With HSE06 (partly with r2SCAN force constants) + T-matrix and Boltzmann transport, we obtain for interstitial Mn in 4H-SiC in P63mc (4H polytype, charge +1, no free-carrier scattering, averaged over directions) (remark: the same calculation in r2SCAN missed its lab check on dopants that give free carriers; the defect's scattering is probably a little low) a lattice thermal conductivity at 300 K (1e17 defects/cm³) of 471 W/(m K), a lattice thermal conductivity at 300 K (1e18 defects/cm³) of 464 W/(m K), a lattice thermal conductivity at 300 K (1e19 defects/cm³) of 408 W/(m K), a lattice thermal conductivity at 300 K (1e20 defects/cm³) of 234 W/(m K) and a lattice thermal conductivity at 300 K (1e21 defects/cm³) of 90.1 W/(m K).